{"formula": "15.8 O atoms/nm² at the interface between CsCl-type IrAl(110) and CsCl-type IrAl(110)", "case": "written bottom/top, parallel close-packed rows", "xc": "RPBE", "remark": "the same calculation in r2SCAN missed its lab check; an idealized interface; the parted faces rebuild; a lower structure may exist", "work of separation (at the weakest cut) [J/m²]": 1.11}